At the r²SCAN+rVV10 level, a freestanding Hf0.5Zr0.5O2 membrane with (111) faces and 6 cation layers, derived from the polar oIII polymorph (Pca2_1) (polar axis c, Hf and Zr in alternate planes, 1×2 cell, with 2 × (OH⁻ added on the positive face and H⁺ added on the negative face), doped with 1 Si for Hf per 91 Å² cell, dopants in the middle layers) (remark: not checked against measurements) shows a mean CN_eff(Si) of 4.5, an average bond length d_avg at the Si site of 1.757 Å, an average Bader charge of Si of 3.18 e and an average change in the vectors between bonded atoms far from any dopant of 0.02 Å.